Simulation summary

compound	space group	case	functional	result
monoclinic In$_{4}$GaAl$_{2}$N$_{7}$	Cm, monoclinic	lead substituting for indium (PbIn) (site 1 of 4), 1 in every 8 substituted	DFT-PBEsol	calculated largest E$_{g}$ near the Fermi energy 0.247 eV; calculated ε(lowest unoccupied) − ε(highest occupied) 0.000 eV
CaZrGe2O7	C2	-	DFT-PBEsol	formation enthalpy -2.51 eV/atom